Calculated properties

[MACE-MPA-0 (machine-learned potential)] AlIn5P3Sb3 (space group P3m1, trigonal): lowest optical-branch frequency at the BZ center (negative for an imaginary mode) = 22.74 1/cm
[SevenNet-l3i5 (machine-learned potential)] uranium rhenium boride UReB3 (space group P6_3/mmc, hexagonal): lowest optical-branch frequency at the BZ center (negative for an imaginary mode) = 98.26 1/cm